{"formula": "NbO10V3", "sg": "P1", "xc": "DFT-LDA", "remark": "doubtful: it includes the strain energy of another functional's geometry", "mixing energy relative to V2O5 and Nb2O5 in the Cc structure [meV/atom]": 18.58}